Simulation summary

Compound, Symmetry, Functional, Hole effective mass along c [m_e], "a-axis hole mass mh,a [m_e]", Effective hole mass parallel to b [m_e]
PdGaF5, Immm, r2SCAN meta-GGA, 1.5, 3.0, 3.5